1. ordered Rb<sub>0.5</sub>K<sub>0.5</sub>AgTe (#164), Pb incorporated on the Ag sublattice, 1 in 8: LDA (remark: doubtful: the moment doesn't fit the electron count, so bands are partly filled on this k-mesh) net spin magnetic moment per cell 0.719 μ_B, highest spin moment of any atom 0.172 μ_B
2. Ti7Al (Fm-3m), neutral Ti vacancy (next to 12 Ti), 32-atom cell, Al-rich: HSE06 (remark: doubtful: it includes the strain energy of another functional's geometry) defect formation enthalpy ΔH<sub>f</sub> 1.83 eV
3. Ag<sub>4</sub>Zn (#12), Cu incorporated on the Ag sublattice, 1 in 24: WC average DOS within approximately ±0.4 eV of the Fermi level 0.270 states/eV per atom
4. C40 TiSi<sub>2</sub>(11-20) slab, 3.9 Å film: r²SCAN surface energy σ 1.83 J/m^2
5. Pd6Sn2Te (P-62m), Ag substituting for Pd (13-fold site), 1 in 18: HSE06 average DOS within approximately ±0.4 eV of the Fermi level 0.313 states/eV per atom
6. SrPdTe(11-20) slab (#187), 9.2 Å film: MVS electron affinity (EA) 2.76 eV
7. RhPtPd4, (001) film, about 13 Å thick (on the ordered crystal's own axes): HSE12s average DOS within approximately ±0.2 eV of the Fermi level 1.086 states/eV per atom
8. SnTe<sub>3</sub>(110) slab (#123), 18.9 Å film: LDA (remark: doubtful) surface energy σ 0.26 J/m^2